{"compound": "trigonal In3GaAl2N6", "space_group": "P3m1, #156", "method": "GGA-PBEsol", "elastic stiffness coefficient c13 [GPa]": 96.87, "elastic stiffness coefficient c33 [GPa]": 320.1, "elastic stiffness coefficient c44 [GPa]": 59.36, "Hill-averaged Poisson ratio": 0.302, "Vickers hardness H_V from an empirical formula [GPa]": 10.97, "longitudinal wave velocity of the polycrystalline aggregate [km s⁻¹]": 6.622}
{"compound": "trigonal Al3P2As", "space_group": "P3m1, #156", "method": "LDA", "calculated lowest direct band-gap energy E_dir [eV]": 2.380}
{"compound": "tetragonal Ba2V2Se2OF2", "space_group": "I4/mmm, #139", "method": "r2SCAN+D3(BJ)", "remark": "not the ground state", "net magnetic moment μ [μ_B/atom]": 0.67}
{"compound": "CuBO2", "space_group": "C2/m", "method": "HSE12s", "lowest ω_opt(Γ) (< 0 if imaginary) [1/cm]": 107.7}
{"compound": "tetragonal Na2GeN2", "space_group": "I4/mmm, #139", "method": "HSEsol", "calculated lowest direct band-gap energy E_dir [eV]": 1.624}
{"compound": "Ti4RhAu7", "space_group": "C2/m", "method": "r²SCAN", "cell volume per atom [Å³ per atom]": 16.7}
{"compound": "BC8 silicon", "system": "-1% biaxial strain in the (001) plane", "method": "SCC-DFTB (tight binding)", "E_strain [meV/atom]": 2.604, "average in-plane stress (tensile positive) [GPa]": -2.278}
{"compound": "monoclinic FeC2N2S2", "space_group": "C2/m, #12", "system": "-0.75% uniaxial strain along [100]", "method": "PBEsol+DMFT", "remark": "not the ground state", "largest long-lived d-shell local moment in the paramagnetic state [μ_B]": 3.758, "maximum instantaneous local moment of a d shell [μ_B]": 3.802}
{"compound": "orthorhombic PtCuAl", "space_group": "Ama2, #40", "method": "r²SCAN", "crystallographic density D_x [g/cm3]": 11.66, "mean nearest-neighbour distance [Å]": 2.608, "a [Å]": 4.419, "cell length b [Å]": 4.595, "lattice parameter c [Å]": 8.012, "mean Pt-site bond distance (CN = 12) [Å]": 2.686}
{"compound": "tetragonal FrInO2", "space_group": "I-42d, #122", "method": "r²SCAN", "lowest ω_opt(Γ) (< 0 if imaginary) [1/cm]": 57.34}
{"compound": "A15 Mo3Al", "space_group": "Pm-3n, #223", "method": "mBEEF", "cell volume per atom [Å³ per atom]": 14.9}
{"compound": "monoclinic NaY2AgSe4", "space_group": "P2/m, #10", "system": "at 3 GPa", "method": "WC", "calculated band gap [eV]": 1.38}
{"compound": "rhombohedral SrIrGe2", "space_group": "R-3m, #166", "method": "GGA-PBEsol", "directionally averaged resistivity–mean free path product [10⁻¹⁶ Ω m²]": 16.17, "in-plane ρ_0 × λ (⊥ c) [10⁻¹⁶ Ω m²]": 12.35, "ρ_0 × λ (∥ c) [10⁻¹⁶ Ω m²]": 42.39, "Hill-averaged Poisson ratio": 0.327, "longitudinal wave velocity of the polycrystalline aggregate [km s⁻¹]": 3.901, "isotropic aggregate V_S [km s⁻¹]": 1.979}
{"compound": "orthorhombic BaMg2O3", "space_group": "Immm, #71", "system": "at 8 GPa", "method": "DD-r2SCANH", "calculated lowest direct band-gap energy E_dir [eV]": 6.476}
{"compound": "calcite-type zinc carbonate", "system": "-1% biaxial strain in the (11-20) plane", "method": "GGA-PBEsol", "E_strain [meV/atom]": 1.264, "average in-plane stress (tensile positive) [GPa]": -2.211}
{"compound": "tetragonal TaNbRu3Co3", "space_group": "P4mm, #99", "method": "TM", "cell volume per atom [Å³ per atom]": 13.1}